Simulation summary

At the r2SCAN level, MgZnO2 (Pmc21) with Ga on 3.12% of the Mg sites (6.6×10²⁰ cm⁻³) (ordered alloy, periodic array of neutral dopants, at the undoped r2SCAN lattice, no spin-orbit coupling) (remark: not checked against measurements) shows a valence-band shift ΔEv relative to the undoped crystal, aligned at the host cores of -0.016 eV, a spectral weight retained by the valence band edge of 97 %, a Ga contribution to the valence band maximum of 0.0 %, a CBM energy of the doped crystal relative to the pristine CBM, after alignment at the host cores of -0.098 eV, an unfolded spectral weight of the conduction band minimum of 98 % and an atom-projected weight of Ga at the conduction band edge EC of 2.3 %.
At the r2SCAN level, interstitial B at the Σ5 (310)[001] symmetric tilt grain boundary in fluorite CoSi2 (areal solute density 1/0.89 nm⁻²) (remark: not checked against measurements; it's nearly two separate defects in one place; may depend strongly on the coverage; the host has moments that may be an artifact; the fracture surfaces are metastable) shows a free-surface segregation energy from its most stable form, which pushes one Co off its site into an interstice, in bulk CoSi2 (negative if bound) (solute left where the cleavage finds it) of -0.98 eV.
At the r2SCAN level, an In atom (bonded to 5 O; 3.42 Å from the defect) at an O vacancy with one H 2.5 Å away (charge -1; as H on metal; the missing O was bonded to 3 In; the metals nearest to the vacant site are In at 1.7 Å, In at 2.0 Å, In at 2.5 Å, In at 3.3 Å and In at 4.0 Å) in am-In2O3 (remark: not checked against measurements; a learned potential made the glass; it may ionize in a larger cell; metals trap two of the electrons, and in HSE06 such forms are almost never as stable as charge +1; without the cell's charged background, about 0.2 eV higher per unit of positive charge; with the core hole its sign may differ) shows an initial-state chemical shift of the In 1s binding energy from its mean in the defect-free film of -0.39 eV and an In 1s binding energy shift in the initial-state approximation, relative to the same atom without the defect of -0.09 eV.
At the rev-vdW-DF2//r2SCAN+rVV10 level, the reaction HfH* + 3 F* → Hf vacancy + HfHF3(g) at a top Hf atom (originally bonded to 6 F) on amorphous HfOF2 (1.39 nm² cell) (remark: not checked against measurements; one site of one small amorphous model) shows a desorption energy of the etching product of 2.22 eV.
According to HSE06, a gallium dangling bond back-bonded to three N atoms with an H atom added, near the interface of SiO2 on the polar faces of Al0.25Ga0.75N (interface 1: metal-face Al0.25Ga0.75N(0001)/SiO2, 0.6 Å into Al0.25Ga0.75N) (remark: one site in one model; shallow levels aren't counted; a lower structure may be missing; a form with H as a separate proton is probably lower) has a charge state stable throughout the band gap of Al0.25Ga0.75N of 0.00 e.
At the r2SCAN level, scandium trialuminide in Pm-3m, No. 221 (L12, pulled along [211], free to relax laterally and in shear) (remark: past the first instability in r2SCAN) shows an ε_trans (⊥ load, ⊥ [01-1]) at ε_axial = +17.5% of -3.4 %, an ε_trans (⊥ load, ⊥ [01-1]) at ε_axial = +20% of -3.8 %, an ε_trans (⊥ load, ⊥ [01-1]) at ε_axial = +22.5% of -4.3 %, an ε_trans (⊥ load, ⊥ [01-1]) at ε_axial = +25% of -4.9 % and an ε_trans (⊥ load, ⊥ [01-1]) at ε_axial = +27.5% of -5.6 %.
According to DD-PBE0 on HSE06 geometries, N on O's site next to interstitial H in cubic Y2O3 in Ia-3 (charge -1, spin 1/2, about C1 symmetry, nucleus: Y with 6 O at 2.24 to 2.39 Å, 3.75 Å from the atom with the most spin) (remark: hardly checked against measurements for such a metal; this charge is never the stable one; the orbital term is left out, and may be large; the isotropic part lacks core polarization) has an isotropic part of the ⁸⁹Y hyperfine tensor of -27.3 MHz and a ⁸⁹Y uniaxial hyperfine constant (A∥ − a_iso)/2 of -3.05 MHz.
According to PBEsol + Kubo-Greenwood, random substitution of silicon by chlorine in nickel monosilicide in Pnma, No. 62 (12% of Si sites, equivalent to 6.2 per 100 total lattice sites, no thermal vibrations, isotropic average) has an electrical resistivity in the T → 0 limit of 136 uOhm cm and a residual electrical resistivity normalized by defect concentration of 22 μΩ cm per % of sites.
According to r2SCAN, V_O in amorphous In-Sn-Zn-O (In:Sn:Zn = 1:1:1 at. ratio) (mean over sites, EF = Ec, versus ½O2) (remark: a learned potential made the glass; not checked against measurements) has a defect formation energy, q = +2 of 2.31 eV.
At the HSE06 level, a defect pair of niobium substituting for zirconium and an oxygen-site vacancy (Nb_{Zr}–V_{O}) in monoclinic zirconium dioxide in P2_1/c, No. 14 (charge -2, spin 1/2, on the O site with 4 Zr at a mean 2.21 Å, about C1 symmetry, nucleus: Zr with 6 O at 2.08 to 2.26 Å, 3.2 Å from the atom with the most spin) (remark: not checked against measurements) shows an e²qQ/h (⁹¹Zr) of -27.8 MHz and an electric field gradient asymmetry parameter of 0.55.
At the rev-vdW-DF2 level, H loss from adsorbed AlH(CH3)2 to give Al(CH3)2* and H* on the Al/Rh termination of RhAl(110) after preadsorption of 5.9 Cl atoms nm⁻² (1.01 nm² of surface per periodic cell) (remark: this method missed its lab check on clean surfaces' barriers; the layer rearranges into a higher form than its reference, and a lower one may exist) shows a reverse activation barrier from the separately adsorbed products of 0.14 eV and a transition-state energy referenced to the vapour-phase reactant of -2.16 eV.
At the PW6B95-D3(BJ)//ωB97X-D3(BJ) level, the gas-phase adduct of Rh(CH2CHCH2)(CO) with HF preceding oxidative addition to form RhH(CH2CHCH2)F(CO) (multiplicity = 1) (remark: not checked against measurements) shows a H − H(separated reactants) at 298 K of -27.1 kJ/mol.
According to HSE06, silver substituting for silicon (Ag_{Si}) in 3C-silicon carbide (3C polytype, charge -2, spin 1/2, about C3v symmetry, nucleus: Ag with 4 C at 2.15 to 2.16 Å, part of the defect, 2.16 Å from the atom with the most spin) (remark: transition-metal guests' couplings missed their lab check; the orbital term is left out, and may be large) has a (A∥ − A_iso)/2 for ¹⁰⁷Ag of -23.6 MHz.
According to RPBE//r2SCAN+rVV10, the reaction Si(CF3COO)4* + 4 H* (on O) → Si vacancy holding 4 H + Si(CF3COO)4(g) at a top Si atom (originally bonded to 4 O) on amorphous SiO2 with 1.4 free OH per nm² (1.45 nm² cell) (remark: not checked against measurements; a state is an ion pair, not a neutral adsorbed molecule; a state may be metastable; another Si also takes a fifth neighbour, which the equation doesn't show; crowded by its periodic images; one patch of a glass that a learned potential made; the site is in a strained three-membered ring; the surface is metastable, as it has a lower form) has a desorption energy of the etching product of -0.18 eV.
According to r2SCAN, an O atom (bonded to 1 In and 4 Zn; 3.61 Å from the defect) at interstitial H (charge +1; as a hydroxyl; nearest metals Ga at 2.4 Å, Ga at 2.5 Å, Zn at 2.6 Å, Zn at 2.7 Å and Ga at 2.9 Å) in amorphous InGaZnO_x (In/Ga/Zn molar ratio 1/3/6) (remark: not checked against measurements; a learned potential made the glass; without the cell's charged background, about 0.2 eV higher per unit of positive charge; with the core hole its sign may differ) has an initial-state chemical shift of the O 1s binding energy from its mean in the defect-free film of 0.46 eV and an O 1s binding energy shift in the initial-state approximation, relative to the same atom without the defect of 0.06 eV.
According to optB88-vdW//rev-vdW-DF2, *Al(CH3)2Cl decomposition to *Al(CH3)Cl + *CH3 over the Al-terminated (100) facet of RuAl already covered by 13.0 F adatoms per nm² (1.07 nm² of surface per periodic cell) (remark: the same calculation in rev-vdW-DF2 missed its lab check on clean surfaces' barriers; the barrier may be too high, as the path starts above the reactants' lowest state; the surface itself rearranges; the layer rearranges into a higher form than its reference, and a lower one may exist; it binds differently on the clean surface) has a difference in gas-referenced transition-state energy between the covered and clean surfaces (covered − clean) of 0.17 eV.
At the r2SCAN on r2SCAN+rVV10 geometries level, the adsorbed product of the step N2H4 → NHNH2* + H* (N2H4 dissociates at a bond to H) on (110) surface of tungsten with a 2×1 superstructure of oxygen in threefold hollows at half-monolayer coverage (θ = 0.88 nm⁻²) (remark: the product may have lower forms) shows a WF after adsorption of 4.29 eV.
At the rev-vdW-DF2 level, the reaction Al(hfac)Cl* → Al(hfac)* + Cl* on Al/Cu-terminated θ-CuAl2(101) (hfac: hexafluoroacetylacetonate) (remark: this method missed its lab check) shows an activation barrier relative to the adsorbed reactant of 0.57 eV.
At the ωB97X-D3(BJ) level, the metathesis reaction BBr3 + Al(CH3)2Cl → BBr2Cl + Al(CH3)2Br in the gas phase shows a distance between the newly bonded B and Cl atoms in the first product of 1.73 Å, a MBO(B–Cl) for the new bond in the first product of 1.36, a q_B (Hirshfeld, product 1) of 0.11 e, an interatomic distance R(Al-Br) of the newly created bond in the second product of 2.27 Å, a MBO of the newly formed Al–Br bond in product 2 of 1.12 and a net charge on Al in the second product from Hirshfeld population analysis of 0.55 e.
According to r2SCAN with half a core hole, an O atom (of a hydroxyl; neighbours Ga at 1.89 Å (which has 4 O), Ga at 1.90 Å (4 O); H at 1.018 Å; 1.02 Å from the defect) at interstitial H (charge +1; as a hydroxyl; nearest metals Ga at 2.3 Å, Ga at 2.5 Å, Ga at 2.6 Å, Ga at 3.0 Å and Ga at 3.2 Å) in amorphous indium-gallium oxide (1:5 In:Ga) (convolved with a 1 eV broadening function, energies calibrated on the observed peak of ZnO) (remark: not checked against measurements; a learned potential made the glass) has an O K-edge peak absorption cross section (single peak) of 1.72 Mb.
At the HSE06 level, La on Zr's site next to a vacancy of O in HfZrO4 in Pc (on the O site with 1 Hf + 2 Zr neighbours at a mean 2.11 Å, net spin 1 μB at charge +2 and 0 μB at charge +1) (remark: the host also self-traps holes; from an extrapolated curve; such barriers missed their lab check, and real ones can be far lower) shows a non-radiative hole-capture barrier by Marcus theory, starting from charge state +1 of 0.13 eV.
According to r2SCAN+rVV10, the etch step I2(g) → I (on the site's neighbour I) + I (on the site's neighbour Si), with the surface's Si-Si (the named bond) parted (the first reaction of I2 near the Si-Si chain bond of (*Si)(*SiH)SiI2; once the site has reacted with 1 HI) on slab of Si(110) whose top-layer atoms are each capped with one H (computational cell spanning 1.25 nm² in the surface plane) has a TS bond distance of the I–I bond cleaved in the reaction of 3.00 Å and a lower bound on the wavenumber of the unstable (imaginary) mode at the TS of 357 cm⁻¹.
At the HSE06 level, extra O atom at an interstitial site near the amorphous ZrO2/amorphous Al2O3 interface (distance to interface 1 = 4.9 Å, in a-Al2O3, local coordination 2 Al + 1 O at q = +2, 4 Al at q = -2) (remark: one site in one model) shows a net magnetic moment (spin only) in charge state 0 of 0.00 Bohr magnetons, a shortest bond length of the O atom, to O, charge state 0 of 1.454 Å and a net atomic charge on the O atom from IAO population analysis, charge state 0 of -0.45 e.
At the LAK on r2SCAN geometries level, a Ga atom (bonded to 5 O; to 4 O without the defect; 3.74 Å from the defect) at an O vacancy with one H 2.8 Å away (charge -1; as H on metal; the missing O was bonded to 1 Ga and 2 Zn; the metals nearest to the vacant site are Zn at 1.5 Å, Ga at 1.6 Å, Zn at 1.9 Å, Zn at 3.2 Å and Zn at 3.5 Å) in amorphous gallium-zinc oxide (1:5 Ga:Zn) (remark: such values missed their lab check; a learned potential made the glass; metals trap two of the electrons, and in HSE06 such forms are almost never as stable as charge +1; the sign means little, as η is near 1) shows a C_Q(⁷¹Ga) of -7.8 MHz.
According to r2SCAN, Cu_Al substitutional defect at the coincidence-site interface of RuAl(110) and Ta-terminated WC-structured TaN(0001) (minimum-energy site, areal solute density 1/1.51 nm⁻², commensurate 6:10 surface cells, θ = 24.7°, ε(TaN) = 1.6%, -0.5%) (remark: an idealized interface, with no sites tried inside the TaN) has a distance between the copper solute and its closest ruthenium neighbor of 2.55 Å, a distance between the copper solute and its closest tantalum neighbor of 2.64 Å, a distance between the copper solute and its closest aluminum neighbor of 2.90 Å, a net Bader charge of the Cu solute of -0.17 e, a Hirshfeld magnetic moment of the copper solute of 0.00 Bohr magnetons and a site volume of the Cu solute from Voronoi tessellation of 14.5 Å^3.
According to r2SCAN on r2SCAN+rVV10 geometries, a surface O atom (bonded to Hf, and to W of the adsorbate; 0.2 Å above the adsorbate-free surface's top heavy atom) beside reacted WCl6 (split into Cl5W (on Hf and O) and Cl (on Hf)) on OH-terminated m-HfO2(-111) (terminal OH: 2.3 nm⁻², bridging OH: 2.3 nm⁻²) (θ = 0.76 nm⁻²) (remark: other products may be lower; less sure, as electrons probably drifted into a level that the hole pulls down) has a Bader charge of O with the core hole (hole charge included) of -0.67 e.
According to rev-vdW-DF2, Mo(acac)3* -> Mo(CH3C(O)CC(CH3)O)(acac)2* + H* on Mo(110), Al precoverage 14.3 per nm² (1.75 nm² cell, acac: acetylacetonate) (remark: this method missed its lab check on clean surfaces' barriers) has a transition-state energy referenced to the vapour-phase reactant of -0.95 eV.
According to CCSD(T)//ωB97X-D3(BJ), the gas-phase ion-pair formation e⁻ + Zr(NMe2)(OH)3 → Zr(NMe2)(OH)2⁺ + OH⁻ + e⁻ (remark: not checked against measurements) has an Eth (thermochemical, 0 K) of 9.48 eV.
According to r2SCAN with semicore states, an O atom (bonded to 2 In and 2 Zn at 1.96 to 2.23 Å) in amorphous indium-zinc oxide (1:2 In:Zn) (defect-free, melt-quenched sample 5) (remark: such values missed their lab check; a learned potential made the glass) has a ¹⁷O quadrupolar coupling constant C_Q of 2.82 MHz.
At the HSE06 at r2SCAN's lattice level, a defect pair of beryllium substituting for aluminum and an arsenic-site vacancy (Be_{Al}–V_{As}) in aluminum arsenide (C3v-symmetric defect, net charge 0) shows a ⟨d(Be–As)⟩ (defect Be, 3 neighbors, 64-site cell, 1 k-point) of 2.215 Å.
At the r2SCAN level, a defect pair of boron substituting for gallium and indium substituting for gallium (B_{Ga}–In_{Ga}) in gallium nitride (charge +1, C1 symmetry, local vibrational mode: the 9th highest of 9, in a phonon gap) (remark: its lab check passed, but had no case like this) shows a harmonic vibrational frequency shift on substituting ¹⁰B for the defect's ¹¹B of 3.7 cm⁻¹.
At the PBEsol on rescaled r2SCAN geometries level, an unsupported (111) film with a thickness of 0.87 nm, made of titanium disilicide in Fddd, No. 70 (cell setting a shortest and c longest, 14 layers thick, Si termination top and bottom with the cut 0.28 Å above the next Si layer, ordered adsorbed Cl at 4.4 nm⁻² on the top side only, 300 K, current flowing along [1-10]) (remark: not checked against measurements) shows a width-normalised Sharvin conductance GSh/W of 4.53 G₀/nm, a G_ballistic/A of 0.406 ×10¹⁵ S/m², a per-area ballistic conductance ratio (G/A)/(G/A)_bulk of 0.651 and a σ/σ_bulk (same constant τ) of 0.338.